{"compound": "TaTcIrAl", "space_group": "P4/nmm", "method": "HSE06 hybrid DFT", "remark": "doubtful", "density of states within about 0.4 eV of the Fermi energy [states/eV per atom]": 0.189}
{"compound": "Fe8InGaAl6", "space_group": "Fmmm", "system": "moments aligned ferromagnetically", "method": "r2SCAN meta-GGA", "density of states within about 0.4 eV of the Fermi energy [states/eV per atom]": 0.938, "spin polarization around the Fermi energy [%]": -59.14, "largest atomic spin magnetic moment [μB]": 2.175}